First-principles data

## NiHf3Se6 (space group P63cm)
r2SCAN+rVV10, without spin-orbit coupling, averaged at 300 K, over all directions results
average hole effective mass: 0.37 mₑ

## C8H10BN (space group P21)
r2SCAN+D4 results
D_calc: 1.14 g/cm^3
E_hull (compound itself excluded from the hull): 300 meV per atom

## AlZnSbTe (space group R3m), wavelength: 234
HSE06 with independent particles, at long wavelengths results
n(0) (HSE06, IPA): 2.86
HSE06 independent-particle birefringence in the long-wavelength limit: 0.020

## SnAu2HgSe4 (space group I-4)
r2SCAN+rVV10 results
magnetization M: 0.00 μB/atom

## GaIrFeTi (space group F-43m)
HSE06 results
calculated lowest direct bandgap: 0.93 eV

## Rb4TeO5 (space group P-1)
r2SCAN results
D_calc: 4.81 g/cm^3
E_hull (compound itself excluded from the hull): 46 meV per atom
atomisation energy per atom: 3.46 eV/atom

## BiP (space group C2/m), start: r²SCAN
G0W0 from r2SCAN results
excited-electron lifetime at 2 eV from one-shot GW: 14.1 fs
inelastic mean free path of electrons at 2 eV from one-shot GW: 10.3 nm
τh at 2 eV (G₀W₀): 7.9 fs
inelastic scattering length of holes at 2 eV in the G0W0 approximation: 5.1 nm
inelastic mean free path of electrons at 5 eV from one-shot GW: 1.7 nm

## GaInSe3 (space group R3m)
r2SCAN+rVV10 results
D_calc: 5.55 g/cm^3
E_hull (compound itself excluded from the hull): 20 meV per atom
atomisation energy per atom: 3.43 eV/atom

## ZrVB2O6 (space group R-3)
r2SCAN, at 300 K with vibrations results
r2SCAN volume at 300 K including vibrational effects: 10.21 Å³ per atom

## GaSc3N (space group Pm-3m)
isotropic Eliashberg theory in r2SCAN results
isotropic Eliashberg Tc: 0.0 K

## Zn4SiO6 (space group I-42d), temperature: 300, bands: hse06, carriers: electrons, doping: 19
AMSET (r2SCAN's bands fitted to HSE06's, without spin-orbit coupling) results
electron mobility at 300 K (AMSET): 98 cm²/(V s)
second-best-axis μn at 300 K computed with AMSET: 101 cm²/(V s)
fraction of electron scattering due to polar phonons in the pure crystal at 300 K: 81 %
polar optical phonon scattering rate of electrons in the pure crystal at 300 K: 41.3 per ps
μe (n = 10¹⁹ cm⁻³, 300 K, AMSET): 83 cm²/(V s)
electrical conductivity at an electron concentration of 10¹⁹ cm⁻³ and 300 K (AMSET): 133 S/cm

## 413 MAX phase Ti4AlN3
r2SCAN results
formation enthalpy: -1.64 eV/atom

## phenakite (Be2SiO4), temperature: 300, grain: 1000
r2SCAN results
max. principal κL (300 K, BTE, r2SCAN): 80.73 W/m-K
isotope-pure κph at T = 300 K, averaged over directions (BTE, r2SCAN): 61.36 W/m-K
four-phonon (4ph) share of scattering among the phonons responsible for heat transport at 300 K from the Peierls–Boltzmann equation in r2SCAN: 2.8 %
r2SCAN BTE mean free path Λ50 at 50% thermal conductivity accumulation at 300 K: 167.4 nm
aa component of the lattice thermal conductivity tensor at 300 K (BTE with r2SCAN force constants): 50.90 W/m-K
κph(300 K) parallel to b from the Peierls–Boltzmann equation at the r²SCAN level: 50.90 W/m-K

## MgSiN2 (space group Pmc21), (010) surface
r2SCAN results
valence band maximum below the vacuum level: 4.46 eV

## Th3PaC4 (space group Fmm2)
r2SCAN results
bulk modulus: 141 GPa

## Ti3Be2Ge2 (space group Immm), spin-orbit: if heavy
phonons alone in r2SCAN, at 300 K results
phonon-limited electrical resistivity at 300 K (r2SCAN, including any spin-orbit correction): 27.88 uOhm cm
electronic mean free path ℓ at T = 300 K from r²SCAN, with any spin–orbit coupling correction included: 6.1 nm

## Al3Ca (space group Pm-3m)
r2SCAN results
cell volume per atom: 19.6 Å³ per atom

## Cu4Ti11S24 (space group R-3), (2-1-13) surface
r2SCAN results
γ_surf: 0.33 J/m²

## delafossite CuScO2 (space group R-3m), temperature: 600, bands: hse06, doping: 21
r2SCAN's bands fitted to HSE06's (with spin-orbit coupling) results
HSE06+SOC band gap of the bands used (negative for band overlap): 3.58 eV

## Sb3AsO6 (space group R-3m), (01-12) surface
r2SCAN+rVV10 results
γ_surf: 0.27 J/m²

## Mn4AgO8 (space group Cm)
HSE06 results
calculated lowest direct bandgap: 1.94 eV

## Bi3SnNa (space group R3m)
r2SCAN+rVV10 results
shear modulus: 16 GPa
elastic modulus: 40 GPa

## W6O15N (space group P2/m)
r2SCAN results
polarization contrast in reflectance at 555 nm: 16 points

## TaTlO3 (space group P41212)
r2SCAN results
cell volume per atom: 15.1 Å³ per atom